InGaAl8As4Sb6 (#6) / DFT-LDA / mixing enthalpy with respect to R3m InAl4As2Sb3 and R3m GaAl4As2Sb3 0.334 meV atom⁻¹